Simulation summary

PBEsol run on Sn3GeTe2S2Se4, sheet (remark: doubtful) finished: work function = 5.1 eV